Simulation summary

[optPBE-vdW] La3ScO6 (Amm2), (010) surface, 18.7 Å film (remark: doubtful: it includes the strain energy of another functional's geometry): surface energy per unit area = 1.57 J/m2
[r²SCAN] monoclinic K₄CsH₅ (#12), (100)-oriented surface, 11.7 Å slab: surface energy per unit area = 0.32 J/m2